[r²SCAN] Br₈FGeNb₃O₃ in #1: shear modulus = 7 GPa, Young's modulus = 18 GPa
[r²SCAN] LuZnF5 in C2/c: volume = 14.1 Å³ per atom
[r²SCAN] AgPtRhO4 in P2/m: shear modulus = 26 GPa, Young's modulus = 72 GPa
[r²SCAN+U] Cu₂Ge₃O₈ in #12 (remark: without scattering by spins): lattice thermal conductivity along a at 300 K by the Boltzmann equation in r2SCAN+U = 9.51 W/(m K), lattice thermal conductivity along b at 300 K by the Boltzmann equation in r2SCAN+U = 12.02 W/(m K), lattice thermal conductivity along c at 300 K by the Boltzmann equation in r2SCAN+U = 12.27 W/(m K), lattice thermal conductivity in its best direction at 300 K by the Boltzmann equation in r2SCAN+U = 12.35 W/(m K), mean lattice thermal conductivity with one isotope of each element at 300 K by the Boltzmann equation in r2SCAN+U = 11.43 W/(m K)
[GGA-PBEsol] Ba₂OTi₆ in #164: density = 5.06 g/cm³, energy above competing phases = 653 meV/atom, states at Fermi level = 1.55 per eV per atom
[HSE] Ag₂HgSiTe₄ in #121: calculated least direct gap = 0.68 eV
[r²SCAN] V4C3 in Cmmm: formation energy = -0.58 eV per atom
[r²SCAN+rVV10] B₂BeBi₂O₇ in #113: density = 7.46 g/cm³, energy above competing phases = 24 meV/atom, cohesive energy = 5.64 eV/atom
[r²SCAN] C₂CrMo in #187, (112̄3) surface, no spin: surface energy = 3.48 J/m²
[r²SCAN with the coupling to phonons] Cu₁₄GaGe in #38: Sommerfeld coefficient γ in r2SCAN = 14.72 mJ/(mol K²)
[r²SCAN] CaCu₄Si₃ in #123: root-mean-square Fermi velocity = 7.75 10⁵ m/s, plasma frequency along a = 6.29 eV, plasma frequency along b = 6.29 eV, plasma frequency along c = 5.29 eV
[r²SCAN] Al₃B₈Co₁₀ in #71: density = 6.88 g/cm³, energy above competing phases = 33 meV/atom, cohesive energy = 5.43 eV/atom, states at Fermi level = 0.32 per eV per atom
[r²SCAN+DMFT at 600 K with a fixed double counting, paramagnetic, with an assumed rate for phonons] CrMnSi₄ in #180, double counting: fixed, bands: r2scan, kelvin: 600: resistivity at 600 K by DMFT = 390 μΩ cm
[r²SCAN] BaGaO₃ in #194, no spin: density = 6.31 g/cm³, cohesive energy = 4.80 eV/atom, states at Fermi level = 1.097 per eV per atom
[r²SCAN] HfMo₅Nb₆ in #156: magnetic moment = 0.00 μB per atom
[r²SCAN] BiRh₆Sn₅ in #143: magnetic moment = 0.00 μB per atom